First-principles data

When AgCu7O4 (P2/m) is calculated with DFT-PBEsol, the cell length a is 4.294 Å, the lattice parameter b is 5.731 Å, the cell length c is 6.488 Å, the density is 6.500 g cm⁻³, the average nearest-neighbour interatomic distance is 1.856 Å and the β (conventional cell) is 99.33 deg.